Crystal & Space group & System & Theory & Remark & Result \\
\hline
wolframite-type MgMoO4 & P2/c & Sb substituting for Mo, 1 in 4 & TPSS & - & total spin magnetic moment of the cell 1 μB; maximum local spin moment 0.262 μB \\
PtRh2YB & P2/m & La atom occupying an Y lattice site, substituted fraction x = 1/6 & GAM & doubtful: it includes the strain energy of another functional's geometry & substitution energy 0.4 eV \\
Cd2Si2PAs3 & C2 & Ag substituting for Cd, 1 in 8 & DFT-r2SCAN & - & cell parameter a 12.14 angstrom; b-axis lattice constant 5.899 angstrom; c lattice constant 5.855 angstrom; average distance from the impurity site to the 4 nearest atoms 2.566 angstrom; relative change in volume per atom -0.581 % \\
ZnCa4Ba & P4/mmm & - & DFT-r2SCAN & - & cell parameter a 3.838 angstrom; c lattice constant 16.11 angstrom \\
TiVAl2 & - & (100) film, about 8 Å thick ({110} on the underlying tetragonal axes), with Tl for the outermost Al & DFT (LDA) & doubtful & electron work function 4.4 eV \\
CrClBr2 & C2/m & 2D sheet, layer count 1 & DFT-HSE06 & - & magnetic moment per atom 0.8 μB/atom \\
AgCuY2Se4 & Pm & - & DFT-r2SCAN & - & E_form -1.4 eV per atom \\
AlFr2Sb2 & C2/c & - & DFT-HSE06 & doubtful: the average over energy may be far from the value at the Fermi level itself, and can even change the other way & mean density of states in a window of roughly ±0.4 eV centred on EF 0.702 states/eV per atom \\
Hf2ZrSiC4 & P3m1 & neutral Hf-on-Zr antisite, 32-atom cell & r²SCAN+D3(BJ)+SOC & - & calculated width of the largest electronic gap close to EF 1.293 eV; calculated E_LUMO − E_HOMO 1.293 eV \\
Ga2Al4N3P3 & Cm & Fe substituting for Ga (4-fold site), 1 in 4 & SevenNet-l3i5 (machine-learned potential) & - & substitution energy 1.0 eV \\
PdLi2Sb & F-43m & neutral Li vacancy defect (next to 4 Li and 4 Sb), cell size N_atoms = 32 & DFT-r2SCAN & - & mean density of states in a window of roughly ±0.4 eV centred on EF 0.325 states/eV per atom \\
Ca5SbP2 & Fmmm & Bi substituting for P, 1 in 8 & DFT-r2SCAN & - & substitution energy 1.5 eV \\